Simulation summary

Task: estimate the r²SCAN with hybrid band edges result for 4H-SiC covered by amorphous Nb0.6Ga0.4O2.1 (remark: a learned potential made the glass; this method failed a lab check: barrier for electrons).
Answer: conduction-edge offset (barrier for electrons) -0.215 eV

Q: What does r²SCAN+rVV10 with HSE06 band edges give for Cr2AlC (0001) on a Rb2HgO2 (110) substrate (remark: this method failed a lab check: a barrier's change between two metals on one substrate)?
A: The barrier height ΦBn is 0.288 eV and the barrier height ΦBp is 3.10 eV.